| formula | space group | case | theory | remark | computed energy gap [eV] | measured |
|---|---|---|---|---|---|---|
| (11-20) rhombohedral BaRh2In surface | R-3m, No. 166 | 6.9 Å film | HSE | - | 0.00 | - |
| Al2MoO6 | P42/mnm | (001) surface, 17.1 Å film | HSE | - | 2.55 | - |
| (100) monoclinic Ti2Te3 surface | C2/m, No. 12 | 12.0 Å film | HSE | doubtful | 0.43 | - |
| (010) orthorhombic Ba2CaF6 surface | Immm, No. 71 | 11.9 Å film | GGA-PBEsol | - | 3.87 | - |
| Nb4GaGe | P4/mcc | (101) surface, 6.0 Å film | HSE | - | 0.00 | - |
| monoclinic CoVO4 | C2/m, No. 12 | - | HSE | - | 3.30 | - |
| (001) monoclinic CsHgBrI2 surface | P21/m, No. 11 | 8.2 Å film | HSE | - | 3.44 | - |
| (110) tetragonal NiCu3 surface | P4/mmm, No. 123 | 7.1 Å film | DFT-LDA | - | 0.00 | bulk Cu0.75Ni0.25 (alloy, Fm-3m): band gap = 0 eV (metallic, no gap) |
| trigonal RbK2I3 | P-3m1, No. 164 | - | HSE | - | 4.84 | - |
| SrCu | - | (11-20)-oriented film, about 8 Å thick, with Au for the outermost Cu | HSE | - | 0.00 | - |
| (100) monoclinic Fe2IrRh6 surface | C2/m, No. 12 | 12.4 Å film | optB88-vdW | - | 0.00 | - |
| Na10CuAgAs4 | P2/m | - | HSE | - | 0.99 | - |